DFT results

DFT-r2SCAN run on NbIrSi (P21/m) finished: absorption of a small sphere in water (400 to 700 nm) = 11 μm²/μm³, absorption of a small sphere in water (700 to 1350 nm) = 3.0 μm²/μm³
DFT-r2SCAN run on CrW4Nb3 (P4/mmm, #123) finished: absorption of a small sphere in water (400 to 700 nm) = 11 μm²/μm³, absorption of a small sphere in water (700 to 1350 nm) = 3.9 μm²/μm³
DFT-r2SCAN run on InPd5Si (P4/mmm, #123) finished: absorption of a small sphere in water (400 to 700 nm) = 17 μm²/μm³, absorption of a small sphere in water (700 to 1350 nm) = 5.0 μm²/μm³
DFT-r2SCAN run on TiHf2Mg (P4/mmm, #123) finished: absorption of a small sphere in water (400 to 700 nm) = 14 μm²/μm³, absorption of a small sphere in water (700 to 1350 nm) = 3.3 μm²/μm³
r2SCAN+rVV10 run on NiTa2Te5 (Cmcm, #63) finished: absorption of a small sphere in water (400 to 700 nm) = 14 μm²/μm³, absorption of a small sphere in water (700 to 1350 nm) = 5.0 μm²/μm³
DFT-r2SCAN run on TaPd9Al2 (P4/mmm) finished: absorption of a small sphere in water (400 to 700 nm) = 11 μm²/μm³, absorption of a small sphere in water (700 to 1350 nm) = 2.7 μm²/μm³
DFT-r2SCAN run on ZrHf2C2 (R-3m, #166) finished: absorption of a small sphere in water (400 to 700 nm) = 14 μm²/μm³, absorption of a small sphere in water (700 to 1350 nm) = 7.7 μm²/μm³
DFT-r2SCAN run on Co2MnCr (P4/mmm, #123) finished: absorption of a small sphere in water (400 to 700 nm) = 8.8 μm²/μm³, absorption of a small sphere in water (700 to 1350 nm) = 5.4 μm²/μm³
DFT-r2SCAN run on InCuCa (P-62m, #189) finished: absorption of a small sphere in water (400 to 700 nm) = 26 μm²/μm³, absorption of a small sphere in water (700 to 1350 nm) = 4.9 μm²/μm³
DFT-r2SCAN run on CrNiRhPt (Pmmm) finished: absorption of a small sphere in water (400 to 700 nm) = 8.7 μm²/μm³, absorption of a small sphere in water (700 to 1350 nm) = 3.9 μm²/μm³
r2SCAN+rVV10 run on BiAgSr (Pnma, #62) finished: absorption of a small sphere in water (400 to 700 nm) = 9.3 μm²/μm³, absorption of a small sphere in water (700 to 1350 nm) = 2.0 μm²/μm³
DFT-r2SCAN run on GaAuV6 (Pm-3, #200) finished: absorption of a small sphere in water (400 to 700 nm) = 11 μm²/μm³, absorption of a small sphere in water (700 to 1350 nm) = 3.5 μm²/μm³
DFT-r2SCAN run on SnPd3 (Pmmn, #59) finished: absorption of a small sphere in water (400 to 700 nm) = 22 μm²/μm³, absorption of a small sphere in water (700 to 1350 nm) = 5.5 μm²/μm³
DFT-r2SCAN run on Zn5TiHf2 (I4/mmm, #139) finished: absorption of a small sphere in water (400 to 700 nm) = 15 μm²/μm³, absorption of a small sphere in water (700 to 1350 nm) = 5.1 μm²/μm³
DFT-r2SCAN run on GaCoLa2 (Cmcm, #63) finished: absorption of a small sphere in water (400 to 700 nm) = 17 μm²/μm³, absorption of a small sphere in water (700 to 1350 nm) = 4.7 μm²/μm³
DFT-r2SCAN run on Cu3Ni (P4/mmm, #123) finished: absorption of a small sphere in water (400 to 700 nm) = 20 μm²/μm³, absorption of a small sphere in water (700 to 1350 nm) = 4.0 μm²/μm³
DFT-r2SCAN run on Cu5AgAu2 (Pbam) finished: absorption of a small sphere in water (400 to 700 nm) = 29 μm²/μm³, absorption of a small sphere in water (700 to 1350 nm) = 1.2 μm²/μm³
DFT-r2SCAN run on Pd6Ca2P (R-3m, #166) finished: absorption of a small sphere in water (400 to 700 nm) = 18 μm²/μm³, absorption of a small sphere in water (700 to 1350 nm) = 6.1 μm²/μm³
r2SCAN+rVV10 run on Bi4PtRh3Sr2 (P-4m2, #115) finished: absorption of a small sphere in water (400 to 700 nm) = 26 μm²/μm³, absorption of a small sphere in water (700 to 1350 nm) = 7.6 μm²/μm³
DFT-r2SCAN run on ThSi (Pnma) finished: absorption of a small sphere in water (400 to 700 nm) = 15 μm²/μm³, absorption of a small sphere in water (700 to 1350 nm) = 4.2 μm²/μm³
DFT-r2SCAN run on CoTbSi3 (I4mm, #107) finished: absorption of a small sphere in water (400 to 700 nm) = 12 μm²/μm³, absorption of a small sphere in water (700 to 1350 nm) = 4.0 μm²/μm³
DFT-r2SCAN run on AlAuLa2 (P21/m, #11) finished: absorption of a small sphere in water (400 to 700 nm) = 23 μm²/μm³, absorption of a small sphere in water (700 to 1350 nm) = 5.1 μm²/μm³
DFT-r2SCAN run on AuNiY2C (P4/mmm, #123) finished: absorption of a small sphere in water (400 to 700 nm) = 22 μm²/μm³, absorption of a small sphere in water (700 to 1350 nm) = 7.6 μm²/μm³
DFT-r2SCAN run on Ir3PdGe4 (Pm) finished: absorption of a small sphere in water (400 to 700 nm) = 10 μm²/μm³, absorption of a small sphere in water (700 to 1350 nm) = 5.1 μm²/μm³
DFT-r2SCAN run on PrNiSb2 (P4/nmm) finished: absorption of a small sphere in water (400 to 700 nm) = 18 μm²/μm³, absorption of a small sphere in water (700 to 1350 nm) = 6.1 μm²/μm³
r2SCAN+rVV10 run on Y8AsTe3S3 (R-3m, #166) finished: absorption of a small sphere in water (400 to 700 nm) = 27 μm²/μm³, absorption of a small sphere in water (700 to 1350 nm) = 9.5 μm²/μm³
DFT-r2SCAN run on InZnIrCa (Cmc21, #36) finished: absorption of a small sphere in water (400 to 700 nm) = 20 μm²/μm³, absorption of a small sphere in water (700 to 1350 nm) = 5.5 μm²/μm³
DFT-r2SCAN run on Ga4PdNiSc2 (Amm2, #38) finished: absorption of a small sphere in water (400 to 700 nm) = 15 μm²/μm³, absorption of a small sphere in water (700 to 1350 nm) = 5.4 μm²/μm³
DFT-r2SCAN run on Ta4NbW4 (I4/mmm) finished: absorption of a small sphere in water (400 to 700 nm) = 13 μm²/μm³, absorption of a small sphere in water (700 to 1350 nm) = 5.1 μm²/μm³
DFT-r2SCAN run on Al2CuNi9 (P4/mmm, #123) finished: absorption of a small sphere in water (400 to 700 nm) = 17 μm²/μm³, absorption of a small sphere in water (700 to 1350 nm) = 3.6 μm²/μm³
DFT-r2SCAN run on Mg4RhAu (C2/m) finished: absorption of a small sphere in water (400 to 700 nm) = 18 μm²/μm³, absorption of a small sphere in water (700 to 1350 nm) = 5.0 μm²/μm³
DFT-r2SCAN run on Rh6LaSi4 (P-6m2, #187) finished: absorption of a small sphere in water (400 to 700 nm) = 13 μm²/μm³, absorption of a small sphere in water (700 to 1350 nm) = 4.1 μm²/μm³